Computed values

formula & space group & system & method & result \\
\hline
c-BN & - & point defect $\mathrm{Cl_{N}}$, 1 in 16 & PBEsol & reflectance at 589 nm 26.49 %; refractive index at 589 nm 1.429; extinction coefficient at 589 nm 1.370; refractive index at 193 nm 2.483; extinction coefficient at 193 nm 0.194 \\
MgPbS$_2$ & R$\bar{3}$m, no. 166 & - & HSE06 & computed smallest direct gap 2.017 eV \\